Simulation summary

Cu2WS7 (Cm) / r²SCAN+D4 / density 3.83 g/cc / E_hull (compound itself excluded from the hull) 47 meV per atom
Nb₈C (C2/m, No. 12) / r2SCAN meta-GGA / density 8.33 g/cc / E_hull (compound itself excluded from the hull) 21 meV per atom / cohesive energy per atom 6.74 eV per atom / DOS(E_F) 1.04 per eV per atom
Pb2TiO6 (P63/mmc) / r²SCAN+rVV10 / density 7.59 g/cc / E_hull (compound itself excluded from the hull) 272 meV per atom / cohesive energy per atom 4.68 eV per atom
Nb₂Sn₄Hf₂O₁₃ (P1, No. 1) / r2SCAN meta-GGA / calculated VBM–CBM gap 1.7 eV
Zn3HfO5 (Pca21) / r2SCAN meta-GGA / enthalpy of formation -2.3 eV per atom
AgHgBr3 (Pmn21) / r²SCAN+rVV10 / density 6.47 g/cc / E_hull (compound itself excluded from the hull) 27 meV per atom / cohesive energy per atom 2.14 eV per atom
Sn₂InCo (Aea2, No. 41) / r2SCAN meta-GGA / density 8.11 g/cc / cohesive energy per atom 3.35 eV per atom / DOS(E_F) 0.454 per eV per atom
La2NiO5 (P21/c) / r²SCAN+U (remark: the magnetic order is undecided) / largest atom-resolved magnetic moment 0.46 μB / magnetization 0.00 T / absolute spin polarisation at the Fermi level 95 % / magnetic energy difference ΔE = E_other − E_FM (lowest-energy other order) 2 meV per magnetic atom